Simulation summary

1. m-HfO2, N_i, M_tot = 1 μ_B at q = 0, M_tot = 0 μ_B at q = -1: DD-r2SCAN mass-weighted displacement ΔQ between the charge states (0/-1) 4.01 amu^½ Å, largest displacement of an atom between the charge states (0/-1) 0.40 Å
2. β-Si3N4, Re_Si, M_tot = 2 μ_B at q = +1, M_tot = 1 μ_B at q = 0: DD-r2SCAN mass-weighted displacement ΔQ between the charge states (+1/0) 1.74 amu^½ Å, largest displacement of an atom between the charge states (+1/0) 0.11 Å
3. 4H-SiC [P63mc], F on C's site, on the quasi-cubic site of C, net spin 0 μB at charge +3 and 1 μB at charge +2, in a metastable form at charge +3: HISS (remark: one charge is never the lowest (negative U)) mass-weighted displacement ΔQ between the charge states (+3/+2) 2.76 amu^½ Å, largest displacement of an atom between the charge states (+3/+2) 0.52 Å
4. zinc-blende Si0.5Ge0.5 [F-43m], N_Si, chemically ordered alloy, total spin moment of 0 μ_B in the +1 charge state and 1 μ_B in the 0 charge state: r²SCAN mass-weighted displacement ΔQ between the charge states (+1/0) 0.66 amu^½ Å, largest displacement of an atom between the charge states (+1/0) 0.02 Å